DFT results

crystal & space group & method & plasma frequency [eV] & root mean square electron velocity on the Fermi surface [×10⁶ m/s] & ħω_ln [meV] & coupling-weighted RMS phonon energy [meV] & product λ⟨ω²⟩ of electron-phonon coupling strength and mean-square phonon energy [meV²] & energy below which phonons contribute 50% of the EPC constant λ [meV] \\
\hline
Sc$_4$Sn$_2$CN & P$\bar{3}$m1 & PBEsol + SOC & 4.2 & 0.51 & 21 & 34 & 300 & 22 \\